{"formula": "trigonal thallium(I) selenide", "sg": "P-3m1", "case": "at the lattice parameters of In₂Se", "xc": "WC", "density of states within about 0.2 eV of the Fermi level [states/eV per atom]": 0.196}
{"formula": "trigonal Mo₇RhNi₂", "sg": "P3m1", "case": "at the lattice parameters of Ru₇RhNi₂", "xc": "GGA-PBEsol", "density of states within about 0.2 eV of the Fermi level [states/eV per atom]": 0.940}